compound	case	method	remark	segregation energy relative to a substitutional site in bulk Rh (negative = favorable segregation) [eV]
W impurity at the Σ9 (114)[1-10] symmetric tilt grain boundary in face-centered cubic Rh	segregation site: most open Rh, boundary area per solute atom = 1.23 nm²	DFT (r2SCAN)	this method missed its lab check	-0.03